When Sr substituting for Ba in BaCa3Ir (R-3m) (1 in 7) is calculated with r2SCAN, the density of states within about 0.4 eV of the Fermi level is 0.713 states/eV per atom.
We ran rMS-RPBEl on a (110)-oriented tetragonal Sc2FeAg surface (P4/mmm) (8.8 Å slab) (remark: doubtful) and found that its density of states within about 0.2 eV of the Fermi level is 0.877 states/eV per atom.
We ran LDA on a free-standing 2D crystal of hexagonal nickel(II) chloride (P63mc) (2 ML) and found that its ionization potential is 6.29 eV.
When the (0001) surface of Co2AlGe2 (P-3m1) (14.1 Å film) is calculated with PBEsol, the work function is 4.83 eV.
When LaYAg2 (Fm-3m) is calculated with SOGGA (remark: doubtful: it includes the strain energy of another functional's geometry), the energy of formation is -0.22 eV per atom.
We ran rVV10 on a free-standing 2D crystal of orthorhombic TaMoTe4 (Pmn21) (1-layer) and found that its energy of formation is -0.11 eV per atom.
We ran r2SCAN on tetragonal Ca5GaGe2 (I4/mcm) and found that its density of states within about 0.4 eV of the Fermi level is 0.596 states/eV per atom.
When orthorhombic ordered Ta0.75Nb0.25N (Imm2) is calculated with PBEsol, the lattice constant a is 2.928 Å, the lattice constant b is 11.48 Å, the lattice constant c is 5.072 Å, the density is 13.48 g/cm³, the mean distance to the nearest neighbour is 2.213 Å and the shortest distance between two atoms is 2.210 Å.
We ran HSE12 on a (100)-oriented orthorhombic ordered In0.5Al0.5As0.5Sb0.5 surface (Pmn21) (10.8 Å slab) and found that its ionization potential is 5.50 eV.
When P substituting for Ni in NiTa2O6 (P42/mnm) (1 in 4) is calculated with r2SCAN, the substitution energy is 1.94 eV.
When orthorhombic Ag2La4HgSn (Pmmm) is calculated with HSE06, the bulk modulus is 52 GPa.
We ran LDA on a (110)-oriented cubic CaMgYZn surface (F-43m) (5.2 Å slab) (remark: doubtful: it includes the strain energy of another functional's geometry) and found that its surface energy is 0.73 J/m².
We ran LDA on Vac_O^{0} (site 3 of 3) in orthorhombic vanadium(V) oxide (Fdd2) (O-rich environment, 28 atoms per supercell) (remark: doubtful: it includes the strain energy of another functional's geometry) and found that its defect formation energy is 2.48 eV.
When a (10-10)-oriented rhombohedral LiSnS2 surface (R-3m) (6.5 Å slab) is calculated with r2SCAN, the density of states within about 0.2 eV of the Fermi level is 0.196 states/eV per atom.
When orthorhombic Ta2RuRhGaAl (Amm2) is calculated with optB88-vdW (remark: doubtful: it includes the strain energy of another functional's geometry), the energy of mixing from Ta2Rh2GaAl and Ta2Ru2GaAl in the P-6m2 structure is -15.03 meV/atom.
When As_Cu in trigonal Cu2Al3 (P-3m1) (1-in-12 replacement) is calculated with PBEsol (remark: doubtful), the substitution energy is 1.27 eV.
When tetragonal Ti4Nb4Zn (I4/mmm) is calculated with HSE06, the calculated band gap is 0.00 eV.
We ran PBEsol on a slab model of the (11-20) surface of FrCrSe2 (thickness t ≈ 8 Å (ordered-cell indices)) and found that its largest spin moment on one atom is 3.072 μB.
When tetragonal Hf3Mn2Pd (P4/mmm) is calculated with BEEF-vdW, the density of states within about 0.2 eV of the Fermi level is 0.495 states/eV per atom.
When the (001) surface of Hf2TiO6 (P42/mnm) (4.7 Å film) is calculated with HLE17, the ionization potential is 5.65 eV.
When the (001) surface of YbNiGa (Pnma) (14.7 Å film) is calculated with HSEsol, the work function is 2.56 eV.
We ran vdW-DF-cx on tetragonal Pb2CdSnTe4 (P4/mmm) (remark: doubtful) and found that its density of states within about 0.4 eV of the Fermi level is 0.179 states/eV per atom.
When tetragonal Ni9Sn2Sb (P4/mmm) is calculated with r2SCAN, the density of states within about 0.4 eV of the Fermi level is 0.600 states/eV per atom.
We ran PET-OMAD-S (machine-learned potential) on a (100)-oriented tetragonal SrZn2GeSi surface (I4mm) (8.7 Å slab) and found that its surface energy is 0.83 J/m².